Computed values

adsorbate-free Co (0001) facet, C atom (bonded to 3 H and C) of intact adsorbed BuNH2, surface coverage 1.19 nm⁻²
functional: PBEsol ΔSCF on r2SCAN+rVV10 geometries
remark: its lab check passed, but had no case like this; the hole is probably overscreened in this small cell
C 1s core-level binding energy (CLBE, Fermi-level reference, aligned to one measured peak): 284.71 eV

gallium zinc oxide (amorphous, 5 Ga per 1 Zn), Ga atom (neighbours O at 1.83, 1.94, 1.98 and 2.20 Å; H at 1.55 Å; nearest metal Ga at 3.00 Å; 1.55 Å from the defect) at interstitial H (charge -1; as H on metal; nearest metals Ga at 1.5 Å, Ga at 2.4 Å, Ga at 2.6 Å, Ga at 3.0 Å and Ga at 3.1 Å)
functional: HSE06 ΔSCF on r2SCAN geometries
remark: not checked against measurements; a learned potential made the glass; usually not the lowest form at this charge; without the cell's charged background, about 0.2 eV higher per unit of positive charge
Ga 2p BE shift vs. mean Ga BE of the defect-free film: -0.77 eV

amorphous In-Ga-Zn oxide (In:Ga:Zn = 2:3:1), O atom (of a hydroxyl; neighbours Ga at 2.10 Å (which has 6 O), In at 2.29 Å (6 O), Zn at 2.32 Å (5 O); H at 0.989 Å; 0.99 Å from the defect) at interstitial H (charge +1; as a hydroxyl; nearest metals Ga at 2.5 Å, Zn at 2.6 Å, Zn at 2.8 Å, In at 2.9 Å and In at 2.9 Å)
functional: LAK with a full core hole on r2SCAN geometries
remark: such values missed their lab check; a learned potential made the glass
O K-edge NEXAFS onset shift referenced to the same atom without the defect: 2.02 eV
O K-edge XAS spectral centroid relative to that of the same atom in the absence of the defect: 0.55 eV

[Mn(C2H4NO2)2(H2O)2] species in an aqueous medium, distorted octahedral, sextet, ligand bound by 2 amine N and 2 carboxyl O; ligand, in any protonation state: glycinate
functional: ωB97M-V/SMD//B3LYP-D4 with no outer waters
Mn partial atomic charge (IAO): 1.42 e
mean intrinsic atomic orbital charge per glycinate ligand: -0.78 e
IAO charge per coordinated H2O (avg.): 0.07 e
IAO charge on the most positive H: 0.430 e
spin population on Mn: 4.79

monoclinic zirconium dioxide, Ba_Zr, spin magnetic moments of 1 and 0 μB in charge states -1 and -2, respectively
functional: DD-r2SCAN
remark: one charge is never the lowest (negative U); the host also self-traps holes; from an extrapolated curve; such barriers missed their lab check, and real ones can be far lower
classical barrier to hole trapping by the defect in charge state -2, from configuration-coordinate curves: 0.11 eV

α-quartz SiO2(0001) with 9.7 geminal silanols per nm², one impact of a neutral 50 eV Ar atom, incident along the normal, aimed at a point 0.1 Å from the highest Si atom, on a line that passes 1.36 Å from O at the top and 1.42 Å from O 0.2 Å below the top, slab at 0 K, at the moment of the greatest force on the projectile
functional: PBEsol on r2SCAN geometries
remark: not checked against measurements; one trajectory, not a mean
potential energy V (zero for the slab at rest with the projectile far away): 22.05 eV

non-crystalline In–Ga–Zn oxide with [In]:[Ga]:[Zn] = 10:1:1, In atom (neighbours O at 2.11, 2.15, 2.18, 2.19, 2.20 and 2.30 Å; nearest metal In at 3.16 Å; 5.14 Å from the defect) at an O vacancy holding one H (charge 0; as H on metal; the missing O was bonded to 2 In and 1 Ga; nearest metals In at 2.1 Å, Ga at 2.2 Å, In at 2.4 Å, Zn at 3.8 Å and In at 3.9 Å)
functional: HSE06 on r2SCAN geometries
remark: a learned potential made the glass; it may ionize in a larger cell; this form is never the stable one in HSE06
s-projected atomic spin population (PAW sphere): 0.002 electrons
p-orbital spin population in the atom's PAW sphere: 0.000 electrons
net spin of d character in the atom's projector augmented-wave sphere: 0.000 electrons

heavily silicon-doped InAlP2 (P-4m2) with 12.5% indium-site substitution (1.4×10²¹ cm⁻³), ordered alloy phase, periodic dopants in the neutral charge state, undoped r2SCAN lattice vectors, spin-orbit effects omitted
functional: TASK on r2SCAN geometries
remark: not checked against measurements
penetration of the Fermi level into the rigid conduction band of the undoped host filled with as many electrons: 0.275 eV
D(EF) for rigid bands of the pure host at matched electron density: 6.9e+21 per eV per cm³

ordered In0.25Al0.75P (#215), Ir_In, atomically ordered alloy
functional: DD-RSH-CAM
dNN(Ir–P) at q = -1: 2.34 Å
off-center distance of the Ir dopant, charge state -1: 0.00 Å
dNN(Ir–P) at q = -2: 2.32 Å
off-center distance of the Ir dopant, charge state -2: 0.17 Å

gallium zinc oxide (amorphous, 1 Ga per 5 Zn), Zn atom (neighbours O at 1.88, 1.89 and 1.93 Å; nearest metal Zn at 2.64 Å; 2.19 Å from the defect) at an O vacancy (charge +2; the missing O was bonded to 1 Ga and 2 Zn; nearest metals Zn at 2.2 Å, Zn at 2.3 Å, Ga at 2.7 Å, Ga at 3.1 Å and Zn at 3.3 Å)
functional: HSE06 on r2SCAN geometries
remark: such values missed their lab check; a learned potential made the glass; includes a lasting rearrangement of the glass
nuclear quadrupole coupling constant C_Q of ⁶⁷Zn: 53.6 MHz
asymmetry parameter η of the electric field gradient tensor: 0.05

non-crystalline In–Ga–Zn oxide with [In]:[Ga]:[Zn] = 3:2:1, O atom (neighbours Ga at 1.88 Å (which has 6 O), Ga at 1.92 Å (5 O), Zn at 1.94 Å (4 O), Zn at 2.37 Å (5 O)), pristine, quenched model 6
functional: LAK ΔSCF on r2SCAN geometries
remark: not checked against measurements; a learned potential made the glass
O 1s BE shift vs. mean O BE of the defect-free film: 0.04 eV

dissociation of adsorbed SiH3CH3 into adsorbed CH3 and SiH3 on Si-terminated Mo3Si(110) with 7.4 preadsorbed Br atoms per nm², 1.35 nm² of surface per periodic cell
functional: harmonic transition-state theory on rev-vdW-DF2
remark: this method missed its lab check on clean surfaces' barriers; the layer rearranges into a higher form than its reference, and a lower one may exist; an adsorbed state may be short-lived
log10(k_rev/s⁻¹) at 300 °C, per site at unit coverages: 12.6

Zr(NMe2)4 adsorbed on hydroxylated bixbyite In2O3(111), with 3.4 bridging OH per nm², non-dissociative adsorption, θ = 0.56 nm⁻²
functional: RPBE-D3//r2SCAN+rVV10
remark: not checked against measurements; at best metastable, as a reacted form is lower in r2SCAN+rVV10; a bond of the surface opens
adsorption energy, negative when adsorption is favourable: -1.41 eV

CC(O)CHC(O)O adsorbed on Rh(100)
functional: rev-vdW-DF2
Bader net charge Q_ads: -1.22 e
work function change upon adsorption at one adsorbate per 1.16 nm²: 0.50 eV
maximum harmonic vibrational wavenumber of the adsorbate: 3061 cm⁻¹

single Au adatom on unpassivated W-terminated WC(0001)
functional: rev-vdW-DF2
remark: the same calculation in r2SCAN+rVV10 missed its lab check on barriers
Ed (hopping, easiest direction): 0.252 eV

surface reaction MoO2Br2_ads + Si_ads → MoO2Br_ads + SiBr_ads on Si-terminated Mo5Si3(110)
functional: rev-vdW-DF2
dTS(Mo-Br), breaking bond: 3.03 Å
TS Br···Si distance (bond formation): 2.58 Å
abs(ν_imag) at the TS, rigid slab: 75 cm⁻¹
net Bader charge on the adsorbate in the activated complex: -1.93 e
ΔZPE‡ (forward): -0.02 eV

4H-silicon carbide, S_C–S_C, 4H polytype, charge +1, spin 1/2, on the hexagonal site of C and the quasi-cubic site of C, about Cs symmetry, nucleus: Si with 4 C at 1.88 to 1.89 Å, 2.73 Å from the atom with the most spin, mean of 2 alike
functional: PBEsol on HSE06 geometries
remark: the isotropic part lacks core polarization
isotropic HFCC of ²⁹Si: -23.8 MHz
A_dip(²⁹Si) (A∥ = A_iso + 2A_dip): -1.35 MHz

CH3 adsorbed on the N(CH3)2-precovered Al-terminated Al3Ta(110) surface (3.6 N(CH3)2/nm²), 1.4 nm² of surface per periodic cell
functional: rev-vdW-DF2
remark: this method missed its lab check on clean surfaces
surface binding energy of the adsorbate, Eb (negative if bound): -2.01 eV
change in adsorption energy relative to the clean surface (positive = weaker binding): 0.12 eV

single adatom of Al on a one-layer-thick MoSe2 sheet
functional: rev-vdW-DF2
remark: the same calculation in r2SCAN+rVV10 missed its lab check on barriers; the program warned about an electronic state
Ed (hopping, easiest direction): 0.200 eV

indium gallium oxide (amorphous, 1 In per 5 Ga), Ga atom (bonded to 4 O at 1.84 to 1.92 Å), pristine, quenched model 5
functional: DFT (r2SCAN)
remark: such values missed their lab check; a learned potential made the glass
⁷¹Ga C_Q: 20.1 MHz
asymmetry parameter η of the electric field gradient tensor: 0.66

clean (001)-oriented C54 TiSi2 surface, surface Ti atom (bonded to 8 Si, and to Cl and Mo of the adsorbate; level with the adsorbate-free surface's top heavy atom) beside intact adsorbed MoOCl4, surface coverage 0.64 nm⁻²
functional: RPBE ΔSCF on r2SCAN+rVV10 geometries
remark: its lab check passed, but had no case like this; the thin slab distorts; the surface is metastable, as it has a lower form; partly dissociated, with a bond stretched by over 18%; its calibration, in a metal, may not carry over; at best metastable, as a reacted form is lower
Ti 2p3/2 core-level binding energy (CLBE, Fermi-level reference, aligned to one measured peak): 454.03 eV

Ga dangling bond (backed by two As and one O) with added O near the interface of Al2O3 on cation-terminated In0.5Ga0.5As(001), 0.4 Å below interface 1 on the In0.5Ga0.5As side, top Al2O3/cation-terminated In0.5Ga0.5As(001) interface
functional: HISS
remark: one site in one model; one charge is only metastable; a lower structure may be missing; the passivant also bonds to other atoms; the same calculation in HSE06 missed its lab check
Et − Ev (+1/0), In0.5Ga0.5As: 1.39 eV

reaction Ir(CH2CHCHCH2)(Cp)* → Ir(CH2CHCCH2)(Cp)* + H* on Ir(111) precovered with 5.6 CO per nm², 1.61 nm² of surface per periodic cell
functional: RPBE//rev-vdW-DF2
remark: the barrier may be too low, as DFT didn't follow the whole path; any barrier to entering the layer is left out; the saddle is mainly another motion than the bond's breaking
transition-state level on the energy profile, with the gas-phase reactant as zero: 1.22 eV

beta-silicon nitride (#176), Mg_Si–B_Si, charge 0, spin 1/2, about C1 symmetry, nucleus: Si with 4 N at 1.70 to 1.92 Å, 2.72 Å from the atom with the most spin
functional: r2SCAN on HSE06 geometries
remark: the isotropic part lacks core polarization
isotropic HFCC of ²⁹Si: -44.7 MHz
A_dip(²⁹Si) (A∥ = A_iso + 2A_dip): -4.17 MHz